Calculated properties

[r2SCAN0] rhombohedral SnLa2TiO6 (R-3): calculated band-gap energy = 3.17 eV
[PBEsol] monoclinic VSi5C5Sn (Cm): calculated density = 4.308 g/cm^3, ⟨dNN⟩ = 1.941 angstrom, unit cell dimension a = 11.86 angstrom, unit-cell edge length b = 3.099 angstrom, length of lattice vector c = 7.875 angstrom, conventional unit cell angle β = 99.64 deg
[PET-OMAD-S (machine-learned potential)] rhombohedral Pb2SeTe (R-3m): cell volume per atom = 30.9 Å3/atom
[GW (G0W0 from PBE)] rhombohedral NaLiClBr (R3m), at 0.5 GPa: calculated band-gap energy = 7.06 eV
[PBE] Hf2ZrSnS8 (P-42m), at 5 GPa (remark: doubtful): hole effective mass (harmonic mean over directions) = 0.719 m₀
[rVV10] monoclinic WReS3Te (P2_1/m): mean density of states in a window of roughly ±0.4 eV centred on EF = 0.407 states/eV per atom, VRH shear modulus G = 26.80 GPa, aggregate Young's modulus Y (VRH) = 67.51 GPa, ν_VRH = 0.260
[PET-MAD-S 1.6 (machine-learned potential)] cubic Ni2AgSn (Fm-3m), +3% uniaxial strain along [111], other dimensions held: strain energy Es = 7.613 meV per atom, axial stress under uniaxial loading (tensile positive) = 5.264 GPa
[PBEsol] MoAl2 (P4/mmm): mean density of states in a window of roughly ±0.2 eV centred on EF = 0.492 states/eV per atom, mean carrier speed at the Fermi energy = 4.279 10⁵ m/s
[PBEsol] tetragonal Ca3MnO4 (P4/mmm) (remark: not the ground state): hole effective mass (harmonic mean over directions) = 0.866 m₀, VRH shear modulus G = 76.52 GPa, aggregate Young's modulus Y (VRH) = 189.9 GPa, single-crystal elastic constant C11 = 218.0 GPa, single-crystal elastic constant C12 = 70.82 GPa, single-crystal elastic constant C13 = 71.63 GPa
[GW (G0W0 from PBE)] wurtzite gallium arsenide: calculated band-gap energy = 0.58 eV; vs expt.: GaAs (F-43m): band gap 1.42 eV (300 K, bulk)
[PBEsol] monoclinic TaVSe5 (Pm): cell volume per atom = 27.7 Å3/atom
[PET-MAD-S 1.6 (machine-learned potential)] corundum-type gallium oxide: single-crystal elastic constant C44 = 82.19 GPa